| Crystal | Symmetry | System | Functional | Result |
|---|---|---|---|---|
| WTaSe2Te2 | P-6m2 | - | PBE | density of states within about 0.2 eV of the Fermi energy 0.510 states/eV per atom |
| TiVW2N2 | C2221 | -2% biaxial strain in the (001) plane | r²SCAN | distance from tungsten to the furthest atom in its first coordination sphere 2.132 Å; lattice strain perpendicular to the (001) planes 1.407 % |
| SnSi2 | I-4m2, no. 119 | - | PBE | cell parameter a 4.139 Å; lattice parameter c 17.63 Å; theoretical density 3.845 g cm⁻³; average nearest-neighbor distance 2.512 Å; min. NN distance for Sn 2.589 Å |
| Co2HfSi2 | I4/mmm | - | PBE | ρλ along the c-axis 8.271 10⁻¹⁶ Ω m² |